crystal	space group	system	method	DOS within ~0.4 eV of EF [states/eV per atom]
NbW3S6Se2	P3m1	substitutional P on the Se site (site 2 of 2), 1/8 substitution	r²SCAN+rVV10+SOC	0.280
Mg4CuIn	C2/c	Sn substituting for Mg (13-fold site), 1 in 16	r²SCAN	0.359